{"compound": "Li5SbO5", "space_group": "C2/m", "method": "r2SCAN meta-GGA", "energy separation to the next conduction band at the CBM [eV]": 2.35, "minimum VB1–VB2 splitting over states near the VBM [eV]": 0.11, "minimum eigenvalue of the hole effective-mass tensor [m_e]": 2.92, "hole effective mass in the heaviest direction [m_e]": 7.59, "abs(Ev↑ − Ev↓) [eV]": 0.00, "splitting between the top two valence bands at the VBM [eV]": 0.22}
{"compound": "Ca2OCl2", "space_group": "Ibam", "method": "r2SCAN meta-GGA", "energy separation to the next conduction band at the CBM [eV]": 1.41, "minimum VB1–VB2 splitting over states near the VBM [eV]": 0.21, "minimum eigenvalue of the hole effective-mass tensor [m_e]": 1.31, "abs(Ev↑ − Ev↓) [eV]": 0.00, "splitting between the top two valence bands at the VBM [eV]": 0.35}
{"compound": "BaY6Si3B6O24F2", "space_group": "P3m1", "method": "r2SCAN meta-GGA", "energy separation to the next conduction band at the CBM [eV]": 0.38, "minimum VB1–VB2 splitting over states near the VBM [eV]": 0.00, "minimum eigenvalue of the hole effective-mass tensor [m_e]": 11.27, "hole effective mass in the heaviest direction [m_e]": 47.72, "abs(Ev↑ − Ev↓) [eV]": 0.00, "splitting between the top two valence bands at the VBM [eV]": 0.01}
{"compound": "orthorhombic AgAlO2", "method": "r2SCAN+rVV10", "energy separation to the next conduction band at the CBM [eV]": 3.58, "minimum VB1–VB2 splitting over states near the VBM [eV]": 0.00, "minimum eigenvalue of the hole effective-mass tensor [m_e]": 1.96, "hole effective mass in the heaviest direction [m_e]": 6.84, "abs(Ev↑ − Ev↓) [eV]": 0.00, "splitting between the top two valence bands at the VBM [eV]": 0.00}
{"compound": "K2SnSi3O9·H2O", "space_group": "P212121", "method": "r2SCAN meta-GGA", "energy separation to the next conduction band at the CBM [eV]": 1.09, "minimum VB1–VB2 splitting over states near the VBM [eV]": 0.00, "minimum eigenvalue of the hole effective-mass tensor [m_e]": 4.51, "abs(Ev↑ − Ev↓) [eV]": 0.00, "splitting between the top two valence bands at the VBM [eV]": 0.00}
{"compound": "GeSi2O6", "space_group": "P212121", "method": "r2SCAN meta-GGA", "energy separation to the next conduction band at the CBM [eV]": 0.16, "minimum VB1–VB2 splitting over states near the VBM [eV]": 0.00, "minimum eigenvalue of the hole effective-mass tensor [m_e]": 2.71, "abs(Ev↑ − Ev↓) [eV]": 0.00, "splitting between the top two valence bands at the VBM [eV]": 0.00}
{"compound": "LiNb3O8", "space_group": "P21/c", "method": "r2SCAN meta-GGA", "energy separation to the next conduction band at the CBM [eV]": 0.09, "minimum VB1–VB2 splitting over states near the VBM [eV]": 0.00, "minimum eigenvalue of the hole effective-mass tensor [m_e]": 3.35, "hole effective mass in the heaviest direction [m_e]": 13.34, "abs(Ev↑ − Ev↓) [eV]": 0.00, "splitting between the top two valence bands at the VBM [eV]": 0.17}
{"compound": "Na4PoO5", "space_group": "P-1", "method": "r2SCAN meta-GGA", "energy separation to the next conduction band at the CBM [eV]": 1.33, "minimum VB1–VB2 splitting over states near the VBM [eV]": 0.00, "minimum eigenvalue of the hole effective-mass tensor [m_e]": 12.12, "hole effective mass in the heaviest direction [m_e]": 32.17, "abs(Ev↑ − Ev↓) [eV]": 0.00, "splitting between the top two valence bands at the VBM [eV]": 0.08}
{"compound": "Ag2ZnSiO4", "space_group": "P21", "method": "r2SCAN meta-GGA", "energy separation to the next conduction band at the CBM [eV]": 3.22, "minimum VB1–VB2 splitting over states near the VBM [eV]": 0.00, "minimum eigenvalue of the hole effective-mass tensor [m_e]": 2.06, "hole effective mass in the heaviest direction [m_e]": 45.85, "abs(Ev↑ − Ev↓) [eV]": 0.00, "splitting between the top two valence bands at the VBM [eV]": 0.06}
{"compound": "double perovskite La2NiMnO6", "space_group": "P21/c", "method": "r2SCAN+U", "energy separation to the next conduction band at the CBM [eV]": 1.40, "minimum VB1–VB2 splitting over states near the VBM [eV]": 0.00, "minimum eigenvalue of the hole effective-mass tensor [m_e]": 0.75, "hole effective mass in the heaviest direction [m_e]": 2.88, "abs(Ev↑ − Ev↓) [eV]": 0.59, "splitting between the top two valence bands at the VBM [eV]": 0.01}
{"compound": "Ca2PbS3", "space_group": "P-3m1", "method": "r2SCAN+rVV10", "energy separation to the next conduction band at the CBM [eV]": 1.26, "minimum VB1–VB2 splitting over states near the VBM [eV]": 0.84, "minimum eigenvalue of the hole effective-mass tensor [m_e]": 0.34, "hole effective mass in the heaviest direction [m_e]": 0.60, "abs(Ev↑ − Ev↓) [eV]": 0.00, "splitting between the top two valence bands at the VBM [eV]": 0.93}
{"compound": "GaAlO3", "space_group": "Pna21", "method": "r2SCAN meta-GGA", "energy separation to the next conduction band at the CBM [eV]": 1.84, "minimum VB1–VB2 splitting over states near the VBM [eV]": 0.00, "minimum eigenvalue of the hole effective-mass tensor [m_e]": 4.01, "hole effective mass in the heaviest direction [m_e]": 25.34, "abs(Ev↑ − Ev↓) [eV]": 0.00, "splitting between the top two valence bands at the VBM [eV]": 0.01}